Calculated properties

Crystal, Symmetry, System, Theory, Remark, Result
AlSb (F-43m) with Se on 6.25% of the Sb sites (1.1×10²¹ cm⁻³), -, "periodic array of neutral dopants, at the undoped r2SCAN+rVV10 lattice, no spin-orbit coupling", LAK on r2SCAN geometries, the same calculation in HSE06 missed its lab check, calculated change in the band gap (undoped host with as many electrons in jellium) -0.004 eV
"heavily tellurium-doped InN (P63mc, 6.25% of the nitrogen replaced, 2.0×10²¹ dopant atoms/cm³)", -, "periodic neutral impurities, r2SCAN lattice of the undoped host, spin-orbit coupling neglected", r²SCAN, not checked against measurements, Fermi level above the conduction band edge (undoped host with as many electrons in jellium) 2.067 eV
amorphous solid Ru72Ta18C10, -, rapidly cooled from the liquid state, GGA-PBEsol, a learned potential made the glass, density of states at the Fermi level 0.81 states/(eV atom)
ruthenium monosilicide, Pm-3m, "Ir-on-Si substitution, Δμ_i ≤ 0 and vacancy E_f ≥ 0 as the only bounds on the rich limits, no limits from other compounds", r²SCAN, not checked against measurements, "solution energy (Ru-rich, Ir from bulk Ir) 2.63 eV; solution energy (Si-rich, Ir from bulk Ir) 2.90 eV"
Ruddlesden-Popper Sr5Ti4O13 with 2 Sr replaced by Ba per 2 formula units, -, "lowest arrangement found, stress-free, space group Cm, the ideal Ruddlesden-Popper cell's axes a ≤ b", PBEsol on r2SCAN+rVV10 geometries, this method missed its lab check, optical permittivity along a 5.91; optical permittivity along b 5.91; optical permittivity along c 5.71
monoclinic hafnium(IV) oxide, -, "C–Sn complex (C_O–Sn_Hf), O site with 3 Hf ligands, mean bond length 2.08 Å, net spin moment 1 μB when the charge is +1 and 2 μB when it is 0", HISS, one charge is never the lowest (negative U); the spin is unsure; from an extrapolated curve; such values missed their lab check, "relaxation energy (charge 0, from the geometry of charge +1) 4.83 eV"
ZrSiO4, I41/amd, "Y on Zr's site next to interstitial H, charge 0, C1 symmetry, local vibrational mode: the 4th highest of 4, a bend or wag of H across its bond to O, in a phonon gap", r²SCAN, the structure may be metastable in r2SCAN, share of the mode's kinetic energy (on the defect's H) 0.54; share of the mode's kinetic energy (on an O 0.99 Å from the defect's H) 0.22; share of the mode's kinetic energy (on a nearby Si) 0.11; angle of the motion from the c axis (for the defect's H) 24 degrees
"Nb_Ir in IrAl(110) (Al/Ir-terminated, site depth 0.3 Å)", -, -, rev-vdW-DF2, this method missed its lab check on pure metals, "substitution energy (Nb taken from solid Nb, Ir returned to solid Ir) 1.22 eV; segregation energy (from the like site 4.4 Å deep, negative if this site is favored) -1.43 eV"
amorphous In-Ga-Zn oxide (In:Ga:Zn = 2:3:1), -, "12 O atoms (those within 4 Å of the defect) at an O vacancy (charge 0; the missing O was bonded to 1 In and 2 Ga; nearest metals Ga at 1.6 Å, In at 1.7 Å, Ga at 2.8 Å, Ga at 3.2 Å and Ga at 3.6 Å)", r²SCAN, not checked against measurements; a learned potential made the glass; includes a lasting rearrangement of the glass, mean initial-state O 1s binding-energy shift (relative to the same atoms without the defect) -0.02 eV
α-Al2O3, R-3c, "Ga on Al's site next to interstitial O, charge +1, C1 symmetry, atom: the defect's O, with 1 O and 1 Al as neighbours", r²SCAN, -, "single-atom (Einstein) wavenumber (stiffest axis, with all other atoms held) 823 cm-1; single-atom (Einstein) wavenumber (middle axis, with all other atoms held) 601 cm-1; single-atom (Einstein) wavenumber (softest axis, with all other atoms held) 370 cm-1"
Co diffusion along the Cu(111)/Ti-terminated TiN(111) coincidence interface, -, "4:3 supercell match, relative rotation 30°, with the strain (-2.4% and -2.4%) applied to TiN", r²SCAN, this method missed its lab check; an idealized interface, segregation energy from its most stable site in bulk Cu (negative if bound) -0.21 eV
gaseous SiH(OEt)2, -, name: diethoxohydridosilicon, G0W0@ωB97X-D3(BJ)//ωB97X-D3(BJ), not checked against measurements, "binding energy of occupied level 13 (counted from the highest, with levels of like energy grouped) 15.0 eV; binding energy of occupied level 14 (counted from the highest, with levels of like energy grouped) 16.4 eV; binding energy of occupied level 15 (counted from the highest, with levels of like energy grouped) 16.7 eV; binding energy of occupied level 16 (counted from the highest, with levels of like energy grouped) 18.1 eV; binding energy of occupied level 17 (counted from the highest, with levels of like energy grouped) 20.7 eV; binding energy of occupied level 18 (counted from the highest, with levels of like energy grouped) 24.3 eV"
InAlP2 (P-4m2) with C on 3.12% of the In sites (3.4×10²⁰ cm⁻³), -, "ordered alloy, periodic array of neutral dopants, at the undoped r2SCAN lattice, site symmetry m, no spin-orbit coupling", LAK on r2SCAN geometries, "not checked against measurements; another form is close in energy, and other methods may prefer it", calculated mean energy of the second-lowest minority-spin impurity band in the gap (above the valence band edge) 2.18 eV; calculated bottom of the second-lowest minority-spin impurity band in the gap (above the valence band edge) 1.94 eV; calculated top of the second-lowest minority-spin impurity band in the gap (above the valence band edge) 2.36 eV; filling of the second-lowest minority-spin impurity band in the gap 0.0 %; share on C of the second-lowest minority-spin impurity band in the gap 13 %; share on C's neighbors of the second-lowest minority-spin impurity band in the gap 23 %
a-SiO2 surface with an areal OH density of 4.1 × 10¹⁴ cm⁻², -, "reaction O-H* + O-Al(OiPr)2* → (O)2Al(OiPr)* + iPrOH (later ligand exchange; following O-H* + Al(OiPr)3 → O-Al(OiPr)2* + iPrOH; the grafted Al is bonded to one O and one OH of the surface), 1.45 nm² surface cell", RPBE//r2SCAN+rVV10, not checked against measurements; one patch of a glass that a learned potential made, "reaction energy (to the separated products) 1.10 eV; reaction energy (to the separated products, at the best site found) 0.91 eV; reaction energy (to the adsorbed products, before desorption) -0.19 eV; desorption energy of the gaseous product 1.29 eV"
the aqueous cleavage of the Si-O bond of SiH2(GeH3)-OH (a cluster model of SiGe) by acid hydrolysis with H3O⁺, -, "3 further explicit waters, etchant at 1 mol/L, associative path", DLPNO-CCSD(T)/CBS//B3LYP-D4 plus ωB97M-V/SMD solvation, "this method missed its lab check; probably too high, as the hydronium must stay beside the bond", "Gibbs energy of the reactant complex relative to the separated reactants (25 °C) 32.3 kJ/mol; Gibbs energy of the intermediate relative to the separated reactants (adduct, 25 °C) 52.6 kJ/mol; Gibbs energy of the product complex relative to the separated reactants (25 °C) 30.9 kJ/mol"
"Y2O3(111) (bixbyite, Ia-3, clean surface)", -, "etch step (*Cl)2(*O)2(*OH)3YCl → the surface without it + YCl3(g) (YCl3 leaving; once the site has reacted with 3 HCl), 1.94 nm² supercell", r2SCAN+rVV10, -, zero-point correction to the reaction energy (to the separated products) -0.07 eV
polar orthorhombic (Pca21) ZrO2 with Ba on 6.25% of the cation sites and W on 6.25% of the cation sites, -, "fully relaxed, one Zr28Ba2W2O64 SQS, lowest unconstrained polarization switching pathway found for 32 f.u.", r2SCAN+rVV10, not checked against measurements; its saddle is one of uniform reversal, switching barrier 1.1 meV per formula unit
bare iridium (111) substrate, -, "band of the antisymmetric C-H stretch of CH3 bonded to Ir (2 modes per cell) at the reacting site after the step SiMe3* → SiMe2* + Me* (earlier: SiMe3(NMe2) dissociates at its bond to NMe2), 1.0 nm² supercell", r2SCAN+rVV10, such values missed their lab check in r2SCAN+rVV10; the product may have lower forms, harmonic wavenumber of the band's lowest mode 3087 cm-1; harmonic wavenumber of the band's highest mode 3099 cm-1
"Ga_As near the interface of Al2O3-capped, cation-terminated In0.5Ga0.5As(001)", -, "cation-terminated In0.5Ga0.5As(001)/Al2O3, lower face, interface 2, 0.7 Å inside the In0.5Ga0.5As, 2 Ga + 2 In site coordination", HSE, one site in one model; includes a wider rearrangement of the stack; the defect moves or rebonds away from this site; not converged with the cell's size; this method missed its lab check, effective correlation energy U (charge +1) -0.24 eV
an O vacancy in amorphous Ga-Zn oxide (Ga:Zn = 5:1), -, 174-atom sample no. 5, HISS + transition-state theory with r2SCAN prefactors, a learned potential made the glass; not checked against measurements; corrected for the glass's own relaxation, "log10 of the defect's diffusivity in cm²/s (charge +2, at 100 °C) -21.4; log10 of the defect's diffusivity in cm²/s (charge +2, at 200 °C) -17.3; log10 of the defect's diffusivity in cm²/s (charge +2, at 300 °C) -14.7; log10 of the defect's diffusivity in cm²/s (charge +2, at 400 °C) -12.8"
β-gallium sesquioxide, C2/m, "Pd-on-Ga substitution, charge 0, spin 1/2, on the Ga site with 6 O at a mean 2.00 Å, about C1 symmetry, nucleus: Pd with 6 O at 2.00 to 2.23 Å, part of the defect and with the most spin", DD-PBE0 on HSE06 geometries, -, net spin on the atom (in its Voronoi cell) 0.637 electrons
gaseous IrO4, -, name: iridium tetroxide, binary-encounter-Bethe (BEB) theory on Hartree-Fock orbitals with an ωB97M-V threshold, not checked against measurements; its ionization threshold is unsure, "electron-impact ionization rate coefficient (Maxwellian electrons, kT = 2 eV) 4.5e-17 m³/s; electron-impact ionization rate coefficient (Maxwellian electrons, kT = 3 eV) 5.5e-16 m³/s"
bilayer of GaSe-type Ga2SSe (S-Ga-Ga-Se from the bottom) on GaS in AbbA BccB stacking, -, "site order bottom to top, uppercase = anion, coherently strained layers", r2SCAN+rVV10, not checked against measurements, valence band maximum relative to the vacuum above (at 0.14 of the way from Γ to K) -5.919 eV; share of the valence band maximum on layer 1 from the bottom 52 %; share of the valence band maximum on layer 2 from the bottom 48 %; conduction band minimum relative to the vacuum above (at M) -3.642 eV; share of the conduction band minimum on layer 1 from the bottom 56 %; share of the conduction band minimum on layer 2 from the bottom 44 %
rutile (titanium(IV) oxide), -, "Pt-on-Ti substitution, total spin moment of 0 μB in the 0 charge state and 1 μB in the -1 charge state", DD-r2SCAN, depends on the cell's size; the host also self-traps holes; such values missed their lab check, vertical emission energy if radiative (hole capture at charge -1) 2.11 eV
amorphous In-Ga-Zn oxide (In:Ga:Zn = 1:4:1), -, "O atom (bonded to 3 Ga at 1.85 to 1.91 Å), defect-free, quenched sample 8", LAK on r2SCAN geometries, such values missed their lab check; a learned potential made the glass, quadrupole coupling C_Q of ¹⁷O 4.44 MHz
Si30C10O55H30 supercell representing OSG (SiCOH) with 1 terminal methyl per 3 Si, -, "reaction Si-CH3 + H2S → Si-SH + CH4 of one molecule with one Si-CH3 bond, at one 1.84 Å Si–C linkage selected for a low-energy saddle point, target Si bonded to 3 O and 1 C, leaving C to 3 H and 1 Si, with Si–C–X angles of 111°, 111° and 111°", r2SCAN+rVV10, this method missed its lab check on reaction energies; the glass is a bond-switching model, "reaction energy (from the free gas and the empty glass, with the by-product removed to the gas, negative if favourable) -0.65 eV"
ordered GeSe0.75S0.25, P-1, "W interstitial defect, alloy with an ordered atomic arrangement", r2SCAN+rVV10, this charge state isn't settled, Bader charge of the W atom (defect charge 0) 0.84 e
adsorbate-free Pt(111) surface, -, "ordered monolayer of the phosphonic acid C2H7O3P (R-PO(OH)2 → RPO3H* + ½ H2, R = ethyl)", rev-vdW-DF2, "not checked against measurements; a small difference, which magnifies errors", "reaction energy per added molecule (on going from 3.75 to 4.28 per nm², negative if favourable) -0.7 eV"
defect complex of an oxygen vacancy and an added sulfur atom near the a-HfO2/a-SiO2 heterointerface, -, 1.2 Å into the a-HfO2 from interface 1, TASK, one site in one model; shallow levels aren't counted; the passivant doesn't stay bonded at the defect; the defect moves or rebonds away from this site; includes a wider rearrangement of the stack; a more oxidized form may be more stable, stable charge with the Fermi level at the VBM of amorphous HfO2 6 e; stable charge with the Fermi level at the CBM of amorphous HfO2 0.00 e
A-type lanthanum sesquioxide, -, "Hf–O complex (Hf_La–O_i), charge 0, spin 1/2, about Cs symmetry, nucleus: La with 8 O at 2.38 to 2.97 Å, 2.97 Å from the atom with the most spin, mean of 2 alike", DD-PBE0 on HSE06 geometries, this charge is never the stable one, net spin on the atom (in its Voronoi cell) -0.008 electrons
"WSe2 (2H polytype, P63/mmc) containing 3.2×10²⁰ Br atoms per cm³ on 1% of its Se lattice sites", -, "bulk layered host at its undoped r2SCAN+rVV10 lattice constants, regularly spaced neutral dopants, without spin-orbit effects", LAK on r2SCAN+rVV10 geometries, not checked against measurements; one dopant per cell can't show mixed charge states, number of free electrons per dopant 1
"Ru(0001), with a quarter layer of O in hcp hollows (2×2)", -, "surface O atom (bonded to 3 Ru, and to W of the adsorbate; 0.1 Å above the adsorbate-free surface's top heavy atom) beside intact adsorbed WCl5, coverage 0.99 per nm²", PBEsol ΔSCF on r2SCAN+rVV10 geometries, "its lab check passed, but had no case like this", "core-level O 1s binding energy (from the Fermi level, calibrated to one measured line) 531.41 eV"